First-principles data

Ir(111) surface with a 1/4 ML (2×2) oxygen overlayer in fcc hollow sites, surface Ir atom (bonded to 9 Ir, and to C of the adsorbate; 1.1 Å below the adsorbate-free surface's top heavy atom) beside the adsorbed product of the step RuCp2 → C10H9Ru* + H* (RuCp2 dissociates at a C-H bond of a ring), coverage 0.98 per nm² | r2SCAN on r2SCAN+rVV10 geometries (remark: the product may have lower forms) | ground-state QTAIM charge of Ir: 0.10 e | Bader atomic charge q(Ir) in the core-hole final state, hole charge counted: -0.08 e
one Ir atom on free-standing monolayer 1H-WSe2 with two neighbouring Se vacancies in the upper face, where it lands from below | r2SCAN+rVV10 | Ir Bader charge: -0.11 e | Hirshfeld spin moment of Ir: 0.65 μ_B | total spin magnetic moment: 1 μ_B | nearest-neighbor Ir–Se distance: 2.33 Å | nearest-neighbor Ir–W distance: 2.60 Å
Ir atom dissolved interstitially in amorphous Si3N4, charge +1, mean over cells | r2SCAN (remark: a learned potential made the glass) | Bader charge of iridium (Ir) at the saddle point of the diffusion hop: -0.04 e | net spin moment at the migration saddle point: 0.5 μ_B | distance between Ir and the closest neighboring atom in the activated state of migration: 1.99 Å | E_strain(TS) of the amorphous host, migration: 4.02 eV
Ir atom dissolved interstitially in amorphous W2C, relaxed from the largest voids, mean over sites | r2SCAN (remark: a learned potential made the glass) | Bader partial charge of iridium at rest, not at the saddle point: -0.73 e | volume enclosed by the zero-flux surfaces around Ir at its equilibrium site: 16.7 Å^3 | local magnetic moment of Ir in the relaxed position: 0.0 μ_B | distance from Ir to its nearest neighbor at rest: 2.10 Å
single Ir adatom on free-standing monolayer h-BN with a six-atom ring vacancy, where it lands | r2SCAN+rVV10 | Ir Bader charge: -0.07 e | Hirshfeld spin moment of Ir: 0.94 μ_B | total spin magnetic moment: 1 μ_B | nearest-neighbor Ir–B distance: 1.94 Å
one Ir atom on defective free-standing monolayer 1H-MoS2 (a single V_S in the upper face) under 2% biaxial tension, where it lands from above | r2SCAN+rVV10 | Ir Bader charge: -0.34 e | Hirshfeld spin moment of Ir: 0.73 μ_B | total spin magnetic moment: 1 μ_B | nearest-neighbor Ir–Mo distance: 2.49 Å
gaseous (1,3-cyclohexadiene)(methylcyclopentadienyl)iridium (Ir(MeCp)(chd)), Ir atom (bonded to 9 C), isolated molecule | r2SCAN on r2SCAN+rVV10 geometries | ground-state QTAIM charge of Ir: 0.50 e | Bader atomic charge q(Ir) in the core-hole final state, hole charge counted: 0.43 e
Cu [Fm-3m], cleavage through a sheet of Ir on Cu sites in the (111) plane, 4.52 Ir per nm² or 1 per 4 primitive cells of the plane, neutral cell, cut between atomic planes 2.06 Å apart, with Ir in the crystal before cleaving | r2SCAN | net Bader charge of iridium: -0.68 e | shortest Ir-Cu interatomic distance: 2.527 Å | out-of-plane expansion at the sheet: 0.08 Å
an extra Ir atom in amorphous Ti38B25N37, relaxed from the largest voids, mean over sites | r2SCAN (remark: a learned potential made the glass) | electrons lost by Ir at the lowest-barrier hop's transition state (Bader analysis): -0.89 e | volume enclosed by the zero-flux surfaces around Ir at the lowest-barrier hop's saddle point: 20.8 Å^3 | Ir magnetic moment at the saddle point of the easiest hop: 0.0 μ_B | first-neighbor distance of Ir at the saddle of the hop with the lowest activation energy: 2.07 Å